| Crystal | System | Theory | Remark | log10 of the net rate per site in s⁻¹ at 250 °C, for this reaction in the absence of competing ones | log10 of the net rate per site in s⁻¹ at 400 °C, for this reaction in the absence of competing ones | log10 of the net rate per site in s⁻¹ at 550 °C, for this reaction in the absence of competing ones |
|---|---|---|---|---|---|---|
| amorphous SiO2 film surface with an areal OH density of 4.1/nm² | reaction [C5H7O2]* + MoO2Cl2 → Cl* + [C5H7O2]MoO2Cl* at a full inhibitor layer of acetylacetone (enol) (bound by Hacac → C5H7O2* + H*; 0.7 per nm²), 1.45 nm² cell, gas at 10 Pa | transition-state theory on rev-vdW-DF2//r2SCAN+rVV10 | not checked against measurements; one patch of a glass that a learned potential made; the product can fall back, so it assumes a further step that takes 1 s; the slab has a lower form; with estimated vibrations | -19.5 | -18.2 | -17.3 |